Calculated properties

crystal  space group  system  functional  remark  result
Ta2C  P-3m1, #164  Pt_C defect  r2SCAN meta-GGA  -  partial charge on platinum from Bader analysis -1.94 e; Pt magnetic moment 0 Bohr magnetons; defect relaxation volume 18.2 Å3; d_min(Pt-Ta) 2.34 Å
Al2O3/Si(001) interface  -  O atom (bonded to 3 Al at 1.83 to 1.85 Å; 2.3 Å from the defect's centre; 2.7 Å into the amorphous Al2O3 from the interface) at an O vacancy (charge 0; 2.8 Å into the amorphous Al2O3 from the interface) in a stack  HSE06 ΔSCF  atoms' shifts narrowly missed their lab check; one small model of the interface  O 1s chemical shift from the average binding energy in the bulk-like region of the amorphous Al2O3 in the absence of the defect -0.20 eV
fluorinated bixbyite In2O3(111), with 3.4 F per nm²  -  ligand transfer F* + In(CH3)3 → CH3* + InF(CH3)2, which hands CH3 to a top In atom (originally bonded to 3 O and 3 F), 1.78 nm² cell  r2SCAN+rVV10  -  new carbon–indium bond length in the product 2.20 Å
shorted capacitor of polar (Pca21) ZrO2 (001) on Ti-ended TiN(111) and under Mo(110)  -  8 cation planes thick, rock-salt TiN and bcc Mo strained to fit the film, abrupt single-domain model, polarization counted from cubic fluorite, polarized away from the top interface  RPBE on r2SCAN+rVV10 geometries  not checked against measurements; a band edge is near the Fermi level in r2SCAN+rVV10, so carriers may spill into the film  electric field in the film perpendicular to the interfaces (positive in the polarisation direction) -5.5 MV/cm
TiN  Fm-3m  ordered alloy with Si on 1 of 8 Ti sites, neutral Ti7SiN8 cell of symmetry Fm-3m, in tension along [100], other stresses relaxed  r2SCAN meta-GGA  -  minimum Ti–N distance at maximum stress among atoms that are neighbors in the unstrained crystal 2.06 Å; largest separation of initially neighbouring titanium and nitrogen atoms at the highest stress reached 2.61 Å; minimum Si–N distance at maximum stress among atoms that are neighbors in the unstrained crystal 1.91 Å; largest separation of initially neighbouring silicon and nitrogen atoms at the highest stress reached 2.17 Å
alpha-Al2O3  -  Mg_Al defect, charge +1, spin 1, about C1 symmetry, nucleus: O with 4 Al at 1.88 to 2.04 Å, 7.21 Å from the atom with the most spin  DD-PBE0 on HSE06 geometries  -  a_iso(¹⁷O) -12.7 MHz; uniaxial hyperfine constant b of the oxygen-17 nucleus (A∥ = a + 2b) -13.9 MHz; ¹⁷O nuclear quadrupole coupling e²Qq/h -1.06 MHz; Voronoi spin population of the atom 0.158 electrons
α-cristobalite SiO2(101) slab with single (Q3) silanols at a coverage of 4.9 nm⁻²  -  C atom (in a molecule with no bond to the surface; bonded to 3 H and C; one of 3 alike) of intact adsorbed Sb(OEt)3, coverage = 0.61/nm2  PBEsol ΔSCF on r2SCAN+rVV10 geometries  not checked against measurements; less sure, as electrons probably drifted into a level that the hole pulls down  core-level C 1s binding-energy shift (relative to C bonded to 3 H and C in gaseous Sb(OEt)3) 0.05 eV
monoclinic HfO2  -  Te_O defect, charge +1, spin 1/2, on the O site with 3 Hf at a mean 2.08 Å, about C1 symmetry, nucleus: Hf with 6 O at 2.02 to 2.26 Å and 1 Te at 2.93 Å, 2.93 Å from the atom with the most spin  DD-PBE0 on HSE06 geometries  this charge is never the stable one  Voronoi spin population of the atom 0.024 electrons
AlH(CH3)2_ads → AlH(CH3)_ads + CH3_ads on CuAl2(001) (θ phase, Al termination, 6.8 preadsorbed I/nm²)  -  1.46 nm² of surface per periodic cell  harmonic transition-state theory on rev-vdW-DF2  this method missed its lab check on clean surfaces' barriers; the surface itself rearranges; an adsorbed state may be short-lived  log10 of the forward rate constant in s⁻¹ at 200 °C 1.9; log10 of the forward rate constant in s⁻¹ at 300 °C 3.7; log10 of the forward rate constant in s⁻¹ at 400 °C 4.9
gas-phase dissociative ionization e⁻ + Cu(Me-amd)2 → Cu(Me-amd)⁺ + Me-amd + 2 e⁻  -  Me-amd: N,N'-dimethylacetamidinato  r2SCAN-D4//ωB97X-D3(BJ)  not checked against measurements  thermochemical threshold Eth(0 K) 9.72 eV
diamond-cubic Ge  Fd-3m, #227  (As_Ge–P_Ge) defect complex, spin-polarized, total moment 1 μB at charge state +1 and 0 μB at charge state 0, not the lowest-energy structure but a metastable one at charge state 0  HISS  the pair isn't bound at some charges; such values missed their lab check  emission bandwidth at 0 K for electron capture by a center of charge +1 0.12 eV; photoluminescence linewidth at 0 K for recombination of a valence-band hole with the defect in charge state 0 0.13 eV
Re5 cluster on Co(0001)  -  lowest-energy structure found, unreacted with the surface  r2SCAN+rVV10  this method missed its lab check  island binding energy per atom with respect to well-separated adatoms (> 0 if bound) 1.64 eV; formation energy per atom relative to the bulk metal 2.00 eV; cluster binding energy per atom with respect to atoms in vacuum (> 0 if bound) 5.96 eV; fragmentation energy, N → 3 + 2 atoms, both fragments adsorbed 2.74 eV
amorphous In-Ga-Zn-O (In:Ga:Zn = 3:2:1)  -  O atom (bonded to 2 In and 1 Ga; to 1 In and 2 Ga without the defect; 1.61 Å from the defect) at an O vacancy with one H 6.8 Å away (charge +1; as H on metal; the missing O was bonded to 2 In, 1 Ga and 1 Zn; the metals nearest to the vacant site are Zn at 1.9 Å, In at 1.9 Å, Ga at 2.3 Å, In at 2.5 Å and In at 3.4 Å)  r2SCAN meta-GGA  such values missed their lab check; a learned potential made the glass; includes a lasting rearrangement of the glass  ¹⁷O quadrupolar coupling constant C_Q 3.82 MHz; electric field gradient asymmetry parameter 0.11
bare InP(110) surface  -  etch step *In + *PH2 + HBr(g) → *In-Br + PH3(g) (HBr turning PH2 into PH3; once the site has reacted with 2 HBr), simulation cell with a 1.47 nm² cross-section parallel to the surface  RPBE//r2SCAN+rVV10  not checked against measurements; other bonds change too; the reference surface relaxed to a lower form  ΔE_rxn (separated reactants → separated products, most favourable site found) -0.93 eV
NbN  P-6m2, #187  Ag_Nb defect, element-rich limits at μi = μi(pure element) or where a vacancy formation energy reaches zero, other compounds neglected  PBEsol on r2SCAN geometries  not checked against measurements  dissolution energy of Ag from bulk Ag (Nb-rich) 4.92 eV; dissolution energy of Ag from bulk Ag (N-rich) 2.26 eV
a single Mn adatom on Ag(111) under 3% of biaxial tension  -  -  transition-state theory on RPBE with r2SCAN+rVV10's prefactor  not checked against measurements; only a scale, as the barrier is under 3 kT  rate constant k_hop(25 °C) per path, easiest direction 4.1e+11 s⁻¹; rate constant k_hop(100 °C) per path, easiest direction 5.4e+11 s⁻¹; rate constant k_hop(250 °C) per path, easiest direction 7.5e+11 s⁻¹; rate constant k_hop(400 °C) per path, easiest direction 9e+11 s⁻¹